According to r²SCAN, CrMo2V (space group F-43m) has an ε1 at 633 nm of 0.34 and an imaginary part of the dielectric function at 633 nm of 37.